First-principles data

compound; case; theory; interatomic distance d_S–Al from the defect S, averaged over 2 adjacent Al atoms [Å]
alpha-aluminium oxide; S(O), q = 0, point group C2; RPBE at r²SCAN's lattice; 2.087